Computed values

| compound | symmetry | case | theory | remark | result |
|---|---|---|---|---|---|
| Ti6Sn2O | No. 225 | (111)-oriented surface, 9.5 Å film | LDA | - | density of electronic states g(E) within roughly 0.2 eV on either side of the Fermi level 1.426 states/eV per atom |
| Co6Ga5Al | Cmmm | - | r2SCAN | - | a 4.016 Å; b-axis lattice constant 12.05 Å; lattice constant c 5.682 Å; density ρ 8.806 g/cm³; avg. NN distance r_NN 2.454 Å; shortest nearest-neighbor distance 2.446 Å |
| TaMo3ReS10 | No. 8 | atomically thin sheet, 1 layer | vdW-DF-cx | - | calculated bandgap energy 0.5 eV |
| CuAlSTe | Cc | (010) surface, 4.0 Å film | r2SCAN | - | electron affinity χ 3.1 eV |
| Rb2Ag2HfS4 | C222 | Sr substituting for Rb, 1 in 8 | mTASK | doubtful | net magnetic moment of the simulation cell (spin only) 1 Bohr magnetons |
| LaVO3 | - | (100)-oriented slab, about 8 Å thick, with Se for the outermost O | r2SCAN | - | largest atomic spin magnetic moment 1.593 Bohr magnetons |
| Ba2CoN2 | - | (001)-oriented slab, about 13 Å thick (on the ordered crystal's own axes), with P for the outermost N | PBEsol+SOC | - | density of electronic states g(E) within roughly 0.2 eV on either side of the Fermi level 0.790 states/eV per atom; largest atomic spin magnetic moment 1.445 Bohr magnetons; highest atom-resolved orbital moment m_L in absolute value 0.165 Bohr magnetons |
| BaPb4Te4S | No. 71 | - | r2SCAN | doubtful | hole effective mass (harmonic mean over directions) 0.269 mₑ |
| Ta3RuSe8 | No. 8 | - | OFR2 | - | density of electronic states g(E) within roughly 0.4 eV on either side of the Fermi level 0.449 states/eV per atom |
| Sc3SbSe2 | No. 15 | point defect S_Se (site 1 of 2), 1 in 12 | r2SCAN | - | density of electronic states g(E) within roughly 0.4 eV on either side of the Fermi level 0.509 states/eV per atom |
| Co2NiAgAl4 | No. 65 | point defect Ag_Al^{0}, 32-atom cell | TM | - | density of electronic states g(E) within roughly 0.4 eV on either side of the Fermi level 0.464 states/eV per atom |
| TiZn6 | No. 166 | (0001)-oriented surface, 20.7 Å film | HSE06 | - | WF 3.7 eV |
| Nb3Ru4Al | No. 123 | (110)-oriented surface, 4.3 Å film | r2SCAN+SOC | - | density of electronic states g(E) within roughly 0.2 eV on either side of the Fermi level 0.801 states/eV per atom |
| double perovskite Sr2AlTaO6 | Fm-3m | Lu substituting for Sr, 1 in 8 | r2SCAN | - | a 7.771 Å; relative change in volume per atom -0.604 % |
| wurtzite ZnTe | No. 186 | point defect Fe_Zn, 5.56% Fe | CAM-B3LYP | - | calculated energy gap between occupied and unoccupied states 4.877 eV; net magnetic moment of the simulation cell (spin only) 4 Bohr magnetons; largest atomic spin magnetic moment 3.490 Bohr magnetons |
| Ca4FeO5 | No. 87 | (100)-oriented surface, 7.3 Å film | HSE06 | - | electron affinity χ 1.0 eV |
| CdHg2SSe2 | No. 36 | - | HSE06 | - | calculated bandgap energy 0.6 eV |
| Hf3Si2 | No. 127 | point defect Al_Si, 1 in 12 | r2SCAN | - | a 7.043 Å; lattice constant c 3.638 Å; ⟨d⟩ from the doped site to its 9 NNs 2.774 Å; relative change in volume per atom 0.596 % |
| Ni3Cu4 | No. 12 | (001)-oriented surface, 10.4 Å film | PET-OMat-S (machine-learned potential) | - | E_surf 2.0 J m⁻² |
| inverse trirutile Cr2WO6 | No. 136 | (100)-oriented surface, 4.6 Å film | HSE06 | not the ground state | valence band maximum below the vacuum level 7.0 eV |
| Mg2CdO3 | No. 9 | (010)-oriented surface, 10.1 Å film | r2SCAN+D3(BJ)-ATM | - | calculated smallest valence-to-conduction band gap at the same k-point 2.378 eV |
| Y4Hf3O12 | No. 2 | - | PBEsol | - | cell volume per atom 13 Å³/atom |
| Mg2MnSe3 | No. 44 | - | PBEsol | not the ground state; doubtful | hole effective mass (harmonic mean over directions) 0.436 mₑ |
| Ta4AuSiC2 | No. 187 | - | TASK | - | density of electronic states g(E) within roughly 0.4 eV on either side of the Fermi level 0.365 states/eV per atom |
| CoAg2Cu3 | No. 164 | (10-10)-oriented surface, 4.6 Å film | PBEsol | - | avg. NN distance r_NN 2.454 Å; slab thickness between the outermost nuclei 4.095 Å; shortest nearest-neighbor distance 2.258 Å |
| Pt7Ni2 | No. 162 | point defect Co_Ni, 1 in 6 | r2SCAN | - | density of electronic states g(E) within roughly 0.4 eV on either side of the Fermi level 0.890 states/eV per atom; spin polarization near E_F -27.68 %; net magnetic moment of the simulation cell (spin only) 14.01 Bohr magnetons; largest atomic spin magnetic moment 2.310 Bohr magnetons |
| Sc2PdCu | No. 123 | point defect V_Sc^{0}, 32-atom cell | r2SCAN+SOC | - | density of electronic states g(E) within roughly 0.4 eV on either side of the Fermi level 0.669 states/eV per atom |
| Y3RuAu2 | No. 123 | (110)-oriented surface, 9.8 Å film | r2SCAN | - | density of electronic states g(E) within roughly 0.2 eV on either side of the Fermi level 0.732 states/eV per atom |
| Bi3InSe6 | Cmc21 | - | PBEsol | without LO-TO splitting | highest phonon wavenumber at q = 0 (without LO–TO splitting) 221 1/cm |
| Co7Ag3 | No. 38 | - | r2SCAN | - | density of electronic states g(E) within roughly 0.4 eV on either side of the Fermi level 0.736 states/eV per atom; spin polarization near E_F -66.40 %; largest atomic spin magnetic moment 2.005 Bohr magnetons |
| Hg3S2Se | No. 9 | (010)-oriented surface, 12.7 Å film | vdW-DF2 | doubtful: it includes the strain energy of another functional's geometry | E_surf 0.3 J m⁻² |
| Zr4Ni7PdSb4 | No. 36 | far pair | TM | - | density of electronic states g(E) within roughly 0.4 eV on either side of the Fermi level 0.599 states/eV per atom |